* InGaAl2O6 (R3): PBEsol+D3(BJ) calculated widest band gap in the vicinity of the Fermi level 2.780 eV, calculated energy separation between the highest filled and lowest empty states 2.780 eV
* monoclinic palladium phosphide PdP2 (C2/c): WC (remark: doubtful: it includes the strain energy of another functional's geometry) formation energy per atom -0.48 eV atom⁻¹
* rhombohedral hafnium titanium carbide HfTiC2 (R-3m), nitrogen substituting for carbon (N_{C}), 1 out of 14: MACE-MPA-0 (machine-learned potential) ΔE_sub -2.01 eV
* Sr (Im-3m), (001) surface, 7.0 Å film: DFT-LDA electronic DOS in a window of about ±0.2 eV centered on the Fermi energy 1.573 states/eV per atom
* orthorhombic tin silicide SnSi3 (Cmcm), (001) surface plane, slab thickness 8.0 Å, H-passivated: DFT-LDA E_vac − E_VBM 4.80 eV
* orthorhombic ZrTiSn2 intermetallic (Pmn2_1): DFT-LDA electronic DOS in a window of about ±0.4 eV centered on the Fermi energy 0.555 states/eV per atom
* orthorhombic CuIn4 intermetallic (Ccce): r²SCAN+rVV10 (remark: doubtful) electronic DOS in a window of about ±0.2 eV centered on the Fermi energy 0.342 states/eV per atom
* Sb2SeTe2, neutral antimony monovacancy (V_{Sb}) in a sheet, periodic cell with 35 atoms: DFT (PBEsol) (remark: doubtful) net μ_spin per cell 0.911 μB
* rhombohedral In5N2As3 (R3m): DFT (PBEsol) lowest Γ-point phonon frequency excluding acoustic modes (imaginary reported as negative) 27.82 cm-1
* monoclinic manganese rhodium phosphide MnRhP4 (P2/m), (110) surface plane, film thickness 9.7 Å: DFT-LDA calculated VBM–CBM gap 0.00 eV
* tetragonal CuPt intermetallic (P4/mmm): WC (remark: doubtful) electronic DOS in a window of about ±0.4 eV centered on the Fermi energy 0.831 states/eV per atom
* monoclinic MoSSe (Pm): PET-OMat-S+D3(BJ) (machine-learned potential) atomic volume 18.6 Å^3/atom
* hexagonal CoAg intermetallic (P-6m2): DFT (PBE) magnetization M 0.86 μ_B/atom
* rhombohedral Ga4PAs3 (R3m), neutral phosphorus monovacancy (V_{P}), periodic cell with 32 atoms: DFT-LDA calculated energy separation between the highest filled and lowest empty states 0.000 eV
* triclinic BiInI2Br4 (P1), 2D slab, 2-layer slab: rVV10 calculated smallest valence-to-conduction band gap at the same k-point 2.087 eV
* rhombohedral Ga2PSb (R3m), neutral native antimony interstitial (Sb_{i}), periodic cell with 28 atoms: DFT (PBE) largest displacement magnitude among host-lattice atoms 1.850 Å
* CuAu-ordered GaAlAs2 (P-4m2), neutral arsenic monovacancy (V_{As}), periodic cell with 32 atoms: DFT (PBE) (remark: doubtful) net μ_spin per cell 0.319 μB, maximum local spin moment 0.030 μB
* Sc2O3 (R-3c), (0001) surface, 7.1 Å film: SevenNet-l3i5 (machine-learned potential) surface energy per unit area 1.19 J m-2
* RuIrBr6 (P-31m), neutral Ir interstitial, 24-atom cell, from the pure elements: SevenNet-l3i5 (machine-learned potential) (remark: doubtful: it includes the strain energy of another functional's geometry) E_form 2.13 eV
* trigonal PbSnSSe (P3m1), (11-20) surface plane, film thickness 6.2 Å: DFT (PBE) E_vac − E_VBM 4.86 eV
* Ir: DFT (PBE) bulk elastic modulus 351 GPa; vs lab value: bulk modulus 355 GPa (fcc)
* rhombohedral Sb, (0001) surface plane, film thickness 14.7 Å: PW91+SOC E_vac − EF 4.26 eV; vs lab value: Sb (R-3m): work function 4.56 eV (approximate, photoelectric threshold)
* orthorhombic iron cobalt boride FeCoB (Fmmm), (110) surface plane, film thickness 5.4 Å: PET-OMat-S (machine-learned potential) surface energy per unit area 2.67 J m-2
* tetragonal tin lead oxide SnPbO2 (P4/nmm), 2D slab, 4-layer slab: rev-vdW-DF2 cleavage energy Ecl 0.40 J m-2